Q: What does r²SCAN+rVV10 give for AgGaI4 (Pmn2_1)?
A: The mass per unit volume is 5.04 g/cm3, the energy relative to the most stable decomposition products is -29 meV atom⁻¹ and the crystal binding energy relative to isolated atoms is 2.48 eV atom⁻¹.

Q: What does r²SCAN give for CsVWO6 (P2_1/m)?
A: The mass per unit volume is 5.42 g/cm3 and the crystal binding energy relative to isolated atoms is 5.76 eV atom⁻¹.